| Formula | Space group | Functional | Remark | Result |
|---|---|---|---|---|
| KLaNb4O12 | Amm2 | r2SCAN | no self-trapped carrier was found | energy gain on self-trapping of an excess electron 0.00 eV |
| Zn8B12O25 | P-43m | r2SCAN | - | energy gain on self-trapping of an excess electron 0.93 eV; electron polaron level below the CBM 1.96 eV; depth of the self-trapped electron level on Zn 1.96 eV |
| Cs4NaSnWO3F9 | P21/m | r2SCAN | - | energy gain on self-trapping of an excess electron 1.71 eV; electron polaron level below the CBM 3.79 eV; self-trapping energy EST of an electron polaron on a metal or metalloid atom 1.71 eV |
| Ca2Si3O8 | P21/c | r2SCAN | - | energy gain on self-trapping of an excess electron 0.59 eV; electron polaron level below the CBM 3.65 eV |
| orthorhombic calcium metagermanate perovskite | - | r2SCAN | no self-trapped carrier was found | energy gain on self-trapping of an excess electron 0.00 eV; self-trapping energy EST of an electron polaron on a metal or metalloid atom 0.00 eV |
| Ti7O11N2 | C2/m | r2SCAN | no self-trapped carrier was found | energy gain on self-trapping of an excess electron 0.00 eV |
| rhombohedral KNbO3 | R3m | r2SCAN | no self-trapped carrier was found | energy gain on self-trapping of an excess electron 0.00 eV |
| Sr2HfO4 | P42/ncm | r2SCAN | no self-trapped carrier was found | energy gain on self-trapping of an excess electron 0.00 eV |